Calculated properties

Task: estimate the r²SCAN+rVV10 result for rhombohedral ordered Hg0.5Cd0.5Se0.5S0.5 (space group #160).
Answer: calculated least direct gap 0.17 eV

Q: What does r2SCAN meta-GGA give for Ruddlesden–Popper LaNaO4Ti?
A: The shear modulus is 55 GPa and the Young's modulus is 144 GPa.

Task: estimate the r²SCAN+rVV10 result for a (01-18)-oriented surface of rhombohedral INRaSr (space group #166).
Answer: ionization energy 3.15 eV

Task: estimate the r2SCAN meta-GGA result for tetragonal Ca3O15Ta5 (space group #127).
Answer: volume 12.9 Å³/atom

Q: What does r²SCAN+rVV10 give for Cd4TeSe3 (space group Pmm2)?
A: The volume is 29.8 Å³/atom.

Q: What does HSE06 hybrid DFT give for tetragonal Ba2Ca2OP2 (space group #139)?
A: The calculated band gap is 1.14 eV.

Task: estimate the DFT (PBEsol) result for cubic Ir3Sn7 (space group #229).
Answer: density 11.32 g/cm³, energy above competing phases -16 meV/atom and states at Fermi level 0.13 per eV per atom

Q: What does r2SCAN meta-GGA give for a (107)-oriented surface of tetragonal Cu4Hf3 (space group #139)?
A: The work function is 4.15 eV.